MgIr2Be2 [P4/mbm] | r2SCAN | density 12.07 g/cm³ | energy above competing phases -55 meV/atom | cohesive energy 5.29 eV/atom | states at Fermi level 0.19 per eV per atom
FeTiN2 [Pmma] | r2SCAN | density 5.04 g/cm³ | energy above competing phases 51 meV/atom | cohesive energy 5.74 eV/atom | states at Fermi level 0.23 per eV per atom
SSeSn [Pmn21, #31] | r2SCAN | density 4.85 g/cm³ | cohesive energy 3.37 eV/atom
ErGe2Rh3 [Imma, #74] | r2SCAN | density 10.39 g/cm³ | energy above competing phases 18 meV/atom | states at Fermi level 0.13 per eV per atom
BaCdTe2 [I4/mcm, #140] | r2SCAN+rVV10 | density 6.34 g/cm³ | energy above competing phases 26 meV/atom | cohesive energy 3.44 eV/atom
K2MgS4Sn [I-42m, #121] | r2SCAN+rVV10 | density 2.98 g/cm³ | energy above competing phases -4 meV/atom | cohesive energy 3.67 eV/atom
InRbSbTe [P-1, #2] | r2SCAN+rVV10 | density 4.84 g/cm³ | cohesive energy 2.83 eV/atom
O6SnTi2 [C2/c, #15] | r2SCAN | density 5.15 g/cm³ | energy above competing phases 20 meV/atom | cohesive energy 6.12 eV/atom